compound & symmetry & functional & result \\
\hline
ZnMn10N8 & C2/m & r²SCAN & density of states at the Fermi energy 0.35 per eV per atom \\
Na2PbMgO4 & P2/m & r²SCAN & calculated minimum direct band gap with spin-orbit coupling 2.01 eV \\
Ca₈PdPt₂ & Cm & r²SCAN & average Bader volume per Ca atom 20.1 Å³; average Bader volume per Pd atom 54.7 Å³; average Bader volume per Pt atom 58.2 Å³ \\
PuBr2Cl2 & Cmmm & r²SCAN+rVV10 & average electron effective mass 4.20 mₑ \\
GdY₂Rh₂PdTl₃ & Amm2 & r²SCAN & Gd 5d orbital occupancy per atom 2.0; EF-referenced center of mass of the occupied Gd 5d partial DOS -2.40 eV; Gd 4f orbital occupancy per atom 7.1; EF-referenced center of mass of the occupied Gd 4f partial DOS -5.28 eV; Y 4d orbital occupancy per atom 1.9; EF-referenced center of mass of the occupied Y 4d partial DOS -2.30 eV \\
Sc₂CoNi₃ & P6₃/mmc & r²SCAN & total magnetic moment per atom 0.00 μB per atom \\
RhGeS3 & C2/m & r²SCAN+rVV10 & effective mass of holes in the a direction 0.20 mₑ; effective mass of holes along c* 1.4 mₑ; hole effective mass along [010] 1.6 mₑ \\
MgZnGeO4 & P4122 & r²SCAN & formation enthalpy -2.14 eV/atom \\
C₅H₆Cl₂HgI₂N₂ & P1̄ & HSE & calculated energy band gap 4.13 eV \\
Al₂VO(BO₃)₂ & R32 & r²SCAN+U & magnitude of the V quadrupole coupling constant 3.31 MHz; V NQR frequency ν_NQR (highest line) 0.709 MHz; Vzz(B) 2.69 ×10²¹ V/m²; EFG asymmetry parameter η at the B site 0.00; magnitude of the B quadrupole coupling constant 2.64 MHz; B NQR frequency ν_NQR (highest line) 1.32 MHz \\
Mg₄In₃Ga₂ & C2/m & r²SCAN & density of states at the Fermi energy 0.30 per eV per atom \\
AlTa₇N₈ & Fm3̄m & r²SCAN & Vzz(Al) 0.00 ×10²¹ V/m² \\
YRh₄Al₃ & R3̄m & r²SCAN & Bader partial charge averaged over Y sites 1.63 e; Bader partial charge averaged over Rh sites -1.79 e; Bader partial charge averaged over Al sites 1.85 e \\
Rb₂Li₂CoO₄ & P1̄ & r²SCAN+U shifted to the HSE06 gap & static refractive index n(0) 1.82; clamped-ion dielectric permittivity ε(∞) 3.32; optical constant n at 589 nm 1.90; long-wavelength Δn 0.099; double refraction for 589 nm light 0.121; νd 13 \\
FeRh5Pt2 & I4/mmm & r²SCAN & Drude plasma energy ħΩ_p 4.28 eV; vF,rms 3.00 ×10⁵ m/s; bulk resistivity × electron mean free path 8.98 ×10⁻¹⁶ Ω m²; minimum unscreened plasma frequency 3.10 eV; maximum plasma frequency 4.76 eV; ρλ along the most favorable axis 7.56 ×10⁻¹⁶ Ω m² \\
Ba₃Pt₂Sb₃ & Cmcm & r²SCAN+rVV10 & elastic tensor component C11 92.5 GPa; elastic tensor component C12 34.0 GPa; elastic tensor component C13 43.0 GPa; elastic tensor component C22 82.2 GPa; elastic tensor component C23 24.7 GPa; elastic tensor component C33 80.0 GPa \\